Simulation summary

At the G0W0@ωB97X-D3(BJ)//ωB97X-D3(BJ) level, gaseous SO2 (name: sulfur dioxide) shows a binding energy of occupied level 1, counted from the highest, with levels of like energy grouped of 12.5 eV, a binding energy of occupied level 2, counted from the highest, with levels of like energy grouped of 13.3 eV, a binding energy of occupied level 3, counted from the highest, with levels of like energy grouped of 13.6 eV, a binding energy of occupied level 4, counted from the highest, with levels of like energy grouped of 16.9 eV, a binding energy of occupied level 5, counted from the highest, with levels of like energy grouped of 17.0 eV and a binding energy of occupied level 6, counted from the highest, with levels of like energy grouped of 17.0 eV.
At the ωB97M-V//ωB97X-D3(BJ) level, the gas-phase dissociation Hf(NHMe)(NMe2)3⁻ → Hf(NHMe)(NMe2)2⁻ + NMe2 (remark: not checked against measurements; the ion is at best metastable) shows a D(0 K) of 3.21 eV.
At the TASK on r2SCAN geometries level, In$_2$O$_3$ (cubic, Ia-3) with a substitutional Re content of 9.5×10²⁰/cm³ (3.12% of In lattice sites) (r2SCAN cell dimensions of the dopant-free crystal, periodic neutral dopants on 6-coordinate sites with O ligands, local point group -3, spin-orbit effects excluded) (remark: not checked against measurements) shows a Re d-band center (majority spin, in the conduction band) relative to the valence band maximum of 5.70 eV, an E$_{min}$(Re d, majority spin, CB) − E$_{VBM}$ of 5.51 eV, an upper edge of the majority-spin Re d band in the conduction band, above the VBM of 5.95 eV, a fractional occupation of the majority-spin Re d level in the CB of 0.0 % and a Re weight of the majority-spin Re d level in the conduction band of 35 %.
According to RPBE//r2SCAN+rVV10, the clean InP(110) surface after uptake of 1.4 I atoms/nm² (cell area 1.47 nm²) (remark: r2SCAN+rVV10 missed its lab check on level shifts) has an E$_{vac}$(modified) − E$_{vac}$(unmodified), each relative to the potential deep in the slab of 0.32 eV.
According to RPBE//rev-vdW-DF2, Hf(cyclo[C(CH2)CHCHCHCH])(CH3O)(MeCp)(CH3) adsorbed on Hf/N-terminated HfN(100) (remark: the same calculation in rev-vdW-DF2 missed its lab check; an adsorbate's ring lies on the surface, and has nearly left its metal) has an energy of formation from Hf(s), CH$_4$(g), H$_2$O(g) and H$_2$(g) of 13.63 eV.
At the harmonic transition-state theory on optB88-vdW//rev-vdW-DF2 level, the step Mo((CH$_3$)$_3$CN)2(N(CH$_3$)$_2$)2* ⟶ Mo((CH$_3$)$_3$CN)2(N(CH$_3$)$_2$)* + N(CH$_3$)$_2$* over Mo(321) bearing 5.4 × 10¹⁴ CO cm⁻² (A = 1.67 nm²) (remark: the same calculation in rev-vdW-DF2 missed its lab check on clean surfaces' barriers; the barrier may be far too high, as the path may not begin at the reactant's lowest pose; may be too fast, as any rise to the separated fragments isn't counted) shows a log10 of the forward rate constant in s⁻¹ at 200 °C of 4.9, a log10 of the forward rate constant in s⁻¹ at 300 °C of 6.0, a log10 of the forward rate constant in s⁻¹ at 400 °C of 6.8 and a base-10 logarithm of the reaction probability per incident gas molecule at 300 °C, if not blocked by the layer of 0.0.
At the r2SCAN level, interstitial oxygen adjacent to an aluminum-for-lanthanum substitution in hexagonal La$_2$O$_3$ (P$\bar{3}$m1) (net charge -2 e) (remark: such values missed their lab check, which had only other elements) shows an initial-state La 3d core-level shift ΔE$_B$ with respect to the perfect crystal for the atom at 1.9 Å from the defect centre of -0.14 eV, an average change in lanthanum 3d binding energy from its perfect-crystal value for 2 atoms 2.4 Å from the defect center (initial-state approximation) of 0.04 eV, an average change in lanthanum 3d binding energy from its perfect-crystal value for 2 atoms 4.4 Å from the defect center (initial-state approximation) of 0.02 eV, an average change in lanthanum 3d binding energy from its perfect-crystal value for 2 atoms 4.5 Å from the defect center (initial-state approximation) of -0.36 eV, an initial-state La 3d core-level shift ΔE$_B$ with respect to the perfect crystal for the atom at 4.7 Å from the defect centre of 0.06 eV and an average change in lanthanum 3d binding energy from its perfect-crystal value for 2 atoms 6.3 Å from the defect center (initial-state approximation) of -0.30 eV.
At the r2SCAN ΔSCF on r2SCAN+rVV10 geometries level, a surface Zn atom (bonded to 2 O and F, and to 2 Cl of the adsorbate; 1.5 Å below the adsorbate-free surface's top heavy atom) beside reacted ZrCl4 (split into Cl3F2Zr (with F2 from the slab, on O and Zn) and Cl (on Zn)) on fluorinated ZnO(10$\bar{1}$0) (wurtzite) with F at 11.9 per nm² (0.75 nm⁻² coverage) (remark: its lab check passed, but had no case like this; the surface is metastable, as it has a lower form; its calibration, in a metal, may not carry over; other products may be lower) shows a Zn 2p3/2 binding energy (referenced to the vacuum level of the adsorbate-free surface, calibrated to one measured line) of 1028.90 eV.
At the r2SCAN on r2SCAN+rVV10 geometries level, an O-site vacancy at the (010)-plane 180° domain wall in Pca2₁ orthorhombic HfO$_2$ (with the tetragonal pattern reversed and the polar layers in register, which is locally Pbca, at -2% biaxial strain across the polar axis, charge +2, defect at (0.25, 0.75, 0.25) of the non-polar parent's cell, 3-fold O site, one defect per 52 Å² of wall, wall moving with oxygen crossing the cation plane) (remark: not checked against measurements; uncorrected for its images' field, which can attract the wall) shows a migration barrier for the domain-wall step through the defect, easier direction of 0.940 eV, a domain-wall step barrier through the defect, harder direction of 1.037 eV, an overall migration barrier of the domain wall past the defect in the easier direction of 1.091 eV and a largest overall uphill energy for the domain wall to get past the defect, harder of the two directions of 1.091 eV.
According to HISS, interstitial H near the Si$_3$N$_4$/Si(001) interface (distance to interface 2 = 1.5 Å, in a-Si$_3$N$_4$, CN(N) = 1 at q = +1, CN(Si) = 1 at q = -1) (remark: one site in one model; the H stays a proton, with its electrons on the stack's own atoms; its depth differs with its charge; the same calculation in HSE06 missed its lab check) has a U_eff (q = 0) of -1.50 eV.
According to r2SCAN with half a core hole, an O atom (neighbours Ga at 1.86 Å (which has 4 O), Ga at 1.91 Å (4 O), Ga at 2.03 Å (4 O); 1.69 Å from the defect) at an O vacancy (charge +2; the missing O was bonded to 3 Ga; nearest metals Ga at 2.2 Å, Ga at 2.3 Å, Ga at 2.3 Å, Ga at 3.4 Å and In at 3.4 Å) in a-In-Ga-O (cation ratio In:Ga = 1:5) (1 eV broadening, energies calibrated against the measured ZnO peak) (remark: such values missed their lab check; a learned potential made the glass) has an O K-edge XANES onset energy at σ = 0.25 Mb of 532.75 eV, a center of gravity of the O K-edge absorption from 528 to 548 eV of 538.98 eV, an oxygen K-edge absorption peak energy (1st of 3 peaks) of 535.5 eV, an O K-edge absorption peak energy (2nd of 3 peaks) of 539.9 eV and an energy of the 3rd of 3 absorption maxima at the oxygen K edge of 545.1 eV.
According to r2SCAN+rVV10, the band of the antisymmetric Ga-O stretch of OH bonded to two Ga (mixed with the Ga-O stretch of OH bonded to Ga; 8 modes per cell) on hydroxylated β-Ga2O3(010), with 5.8 terminal OH and 5.8 bridging OH per nm² (1.4 nm² cell) has a ⟨d⟩ of the stretching bonds of 1.892 Å.
According to r2SCAN on HSE06 geometries, a nickel-for-aluminum substitution in w-AlN (charge -1, spin 1, about Cs symmetry, nucleus: Al with 4 N at 1.85 to 1.92 Å, 3.06 Å from the atom with the most spin) (remark: the isotropic part lacks core polarization) has a ²⁷Al Fermi contact coupling A$_{iso}$ of -2.37 MHz and a ²⁷Al anisotropic hyperfine constant b (A∥ = a + 2b) of 0.52 MHz.
At the optB88-vdW//rev-vdW-DF2 level, Ni(dmap)2 adsorbed on Al/Ni-terminated NiAl(110) precovered with 21.9 Ni per nm² (1.64 nm² cell, dmap: 1-dimethylamino-2-propoxide) (remark: the same calculation in rev-vdW-DF2 missed its lab check on clean surfaces) shows an energy of adsorption (negative = exothermic) of -3.03 eV.
According to harmonic transition-state theory on r2SCAN+rVV10//rev-vdW-DF2, the reaction Ir(MeCp)(cod)* → Ir(MeCp)* + cod* on Ir(111) precovered with 5.6 CO per nm² (1.61 nm² cell, cod: 1,5-cyclooctadiene) (remark: the same calculation in rev-vdW-DF2 missed its lab check on clean surfaces' barriers; a lower path, on which other bonds change too, may exist; DFT didn't follow the whole path; may be too fast, as any rise to the separated fragments isn't counted) has a log10 of the forward rate constant in s⁻¹ at 200 °C of -5.8, a log10 of the forward rate constant in s⁻¹ at 300 °C of -2.3, a log10 of the forward rate constant in s⁻¹ at 400 °C of 0.2 and a base-10 logarithm of the reaction probability per incident gas molecule at 300 °C, if not blocked by the layer of -8.9.
At the r2SCAN level, Si substituting for Co at the coincidence interface of B20 CoSi(001) with O-terminated α-quartz SiO2(0001) (substituting for Co 1.3 Å from the interface plane, one antisite atom per 1.54 nm², matched at 8:7 surface cells, rotated by 0°, SiO2 strained by 2.9% and 1.8%) (remark: not checked against measurements; an idealized interface, with no sites tried inside the SiO2; the partner has distorted; r2SCAN probably overstates its magnetism; the host has moments that may be an artifact; the interface was relaxed in a higher electronic state) shows a solute binding energy relative to a substitutional site in bulk CoSi, negative if bound of -2.42 eV.
At the PBEsol on r2SCAN geometries level, Ta migration by the vacancy mechanism in RuTi (Pm-3m) (on Ti's site, paired with a vacancy of Ti) (remark: not checked against measurements; activation energies built on it missed their lab check) shows a migration barrier in all three dimensions of 3.41 eV and a highest saddle-point energy for solute jumps, relative to the most stable solute–vacancy pair of 3.41 eV.
At the HSE06 on r2SCAN geometries level, a Ga atom (bonded to 4 O; to 5 O without the defect; 3.11 Å from the defect) at an O vacancy with one H 2.8 Å away (charge -1; as H on metal; the missing O was bonded to 3 Ga; the metals nearest to the vacant site are Ga at 1.5 Å, Ga at 1.6 Å, Ga at 2.3 Å, Ga at 2.9 Å and Ga at 3.1 Å) in a-Ga-Zn-O (cation ratio Ga:Zn = 5:1) (remark: such values missed their lab check; a learned potential made the glass; metals trap two of the electrons) shows a ⁷¹Ga C_Q of -21.3 MHz.
At the HSE06 on r2SCAN geometries level, an O atom (bonded to 3 In and 1 Zn; 3.54 Å from the defect) at interstitial H (charge -1; as H on metal; nearest metals In at 1.8 Å, In at 2.1 Å, Zn at 3.0 Å, In at 3.1 Å and In at 3.4 Å) in In-Ga-Zn oxide (amorphous, 4:1:1 metal atomic ratio) (remark: such values missed their lab check; a learned potential made the glass; usually not the lowest form at this charge) shows a ¹⁷O QCC (C_Q) of -1.34 MHz.
At the PBE0-D3(BJ)//ωB97X-D3(BJ) level, the gas-phase protolysis WO(OH)2F2 + H2O → WO(OH)3F + HF (remark: the same calculation in ωB97M-V missed its lab check on activation energies; the saddle lies below the separated products) shows an enthalpic barrier at 298 K from infinitely separated reactants along the singlet reaction path of -3.2 kJ mol⁻¹.
According to HSE06, a lithium-for-zinc substitution adjacent to an aluminum-for-zinc substitution in ZnGaInO$_4$ (P2/m) (Ga and Zn ordered in rows, charge +1, spin 1/2, about C1 symmetry, nucleus: O with 1 Ga at 1.92 Å, 1 Li at 2.01 Å and 1 Zn at 2.04 Å, with the most spin) has an isotropic ¹⁷O hyperfine constant A$_{iso}$ of -49.6 MHz, a ¹⁷O dipolar hyperfine coupling T (A∥ = a$_{iso}$ + 2T) of -126 MHz, a quadrupolar coupling constant χ of oxygen-17 of -13.6 MHz, an EFG asymmetry (V$_{xx}$ − V$_{yy}$)/V$_{zz}$ of 0.33, an atomic spin population (Voronoi partitioning) of 0.834 electrons and a s-projected spin magnetization within the atom's PAW sphere of 0.012 electrons.
At the HSE06 level, an O vacancy with added H near the interface of monoclinic HfO2(001) on amorphous SiO2 (5.9 Å into the monoclinic HfO2 from interface 1) (remark: one site in one model; a metastable level; the passivant doesn't stay bonded at the defect; its depth differs with its charge; this method missed its lab check) shows a trap energy above the monoclinic HfO$_2$ valence band, +3/+2 transition of 3.47 eV and a trap energy above the monoclinic HfO$_2$ valence band, +2/+1 transition of 1.07 eV.
According to r2SCAN+rVV10, a single Co adatom on Ru(0001) with Ir in a quarter of its top layer (remark: this method missed its lab check on metal adatoms; the program warned about an electronic state; the added element's arrangement is assumed) has a ΔE$_{ads}$ from the free atom (negative = exothermic) of -4.019 eV.
According to RPBE on r2SCAN+rVV10 geometries, a w-Al$_{0.67}$Sc$_{0.33}$N(0001) capacitor (Mo(110) electrodes, shorted, V = 0) (8 cation planes thick, ordered alloy with zigzag chains of the rarer cation, bcc Mo strained to fit the film, single domain, with Ti in place of the metal of the electrode's first plane at its top interface) (remark: not checked against measurements; an interface reacted) has a Δ[(φ$_n$,top + φ$_n$,bottom)/2] between polarization states (up − down) of -0.04 eV.
At the TASK on r2SCAN geometries level, wurtzite CdS (P6₃mc) in which Ga replaces 6.25% of the Cd atoms, a dopant density of 1.2×10²¹ cm⁻³ (neutral dopants in a periodic supercell, lattice constants fixed at the undoped r2SCAN+rVV10 values, without SOC) (remark: not checked against measurements; the Fermi level is uncertain) shows an ε$_F$ − ε$_c$ of 1.131 eV.
At the r2SCAN+rVV10 level, the reaction Ge-H* + WF6 → Ge-F* + WHF5 (ligand's swap with surface hydrogen) on H-terminated Ge(100)-(2×1) with one H per dimer atom (surface supercell of 1.28 nm²) shows a formed Ge-F bond length in the final state (FS) of 1.76 Å.
According to r2SCAN + Landauer transport, the Pd3Si-terminated Fe2P-type Pd2Si(0001) / 7.4 F atoms per nm² / Pd3Si2-terminated Fe2P-type Pd2Si(0001) junction (written from bottom to top, close-packed rows parallel, upper lead a twin of the lower) (remark: this method missed its lab check on sharp joins of pure metals; an idealized interface; may not be converged; a lower structure may exist) has a RA of 3.01 fΩ m², a 1 − T̄ (T̄ = mean electron transmission probability) of 58.8 % and a specific Landauer conductance (per unit area) of 0.1957 ×10¹⁵ S/m².
At the r2SCAN+rVV10 level, a Cl atom (bonded to Si; accepting 2 H bonds from O) of intact adsorbed Si2Cl6 on Si$_3$N$_4$(0001) (β phase, OH: 6.0 nm⁻², NH: 6.0 nm⁻²) (0.67 nm⁻² coverage) (remark: the surface is metastable, as it has a lower form; partly dissociated, with a bond stretched by over 18%; a bond of the surface opens) shows an interatomic distance between bonded Cl and Si atoms of 2.47 Å, a smallest hydrogen–acceptor separation in hydrogen bonds donated to this atom by oxygen of 2.06 Å and a perpendicular height above the outermost heavy atom of the adsorbate-free substrate of 1.6 Å.
According to r2SCAN, lithium diffusion via vacancies in TaN (P$\bar{6}$m2) (Ta-site substitutional–vacancy pair, vacancy also on the Ta site) (remark: not checked against measurements; a structure wasn't relaxed in its final electronic state; activation energies built on it missed their lab check) has a migration energy in the (001) plane of 2.74 eV, an upper bound on the migration barrier for three-dimensional diffusion of 4.76 eV and a highest saddle-point energy for solute jumps, relative to the most stable solute–vacancy pair of 0.52 eV.
At the r2SCAN+rVV10 level, a t-Hf$_{0.5}$Zr$_{0.5}$O$_2$ (101) slab in vacuum (P42/nmc, 6 cation layers) (Miller indices referred to a 3.6 × 3.6 × 5.2 Å cell, alternating Hf and Zr planes, 2 H$_2$O adsorbed per 45 Å² cell on each surface) (remark: not checked against measurements; sensitive to the arrangement of H) shows a percentage change from bulk in the separation of cation layers 1 and 2 (labelled from the surface whose vacuum level is higher) of 0.6 %, a percentage change from bulk in the separation of cation layers 2 and 3 (labelled from the surface whose vacuum level is higher) of 0.3 % and a percentage change from bulk in the separation of cation layers 3 and 4 (labelled from the surface whose vacuum level is higher) of 0.4 %.
At the r2SCAN level, interstitial W in amorphous GeS$_2$ (E$_F$ at midgap) (remark: not checked against measurements; a learned potential made the glass; no lower charge was tried; the guest binds to a flaw of the glass in some cells) shows a preferred charge state of 0.00 e.
At the r2SCAN + T-matrix and Boltzmann transport level, a bromine-for-carbon substitution in β-SiC (net charge +1 per defect, number density 1 x 10^20/cm^3, scattering by free charge carriers excluded) (remark: this method missed its lab check on dopants that give free carriers; the defect's scattering is probably a little low; may not be converged in the phonon mesh) shows a lattice thermal conductivity at 300 K with defect scattering from force-constant changes only of 261 W m-1 K-1.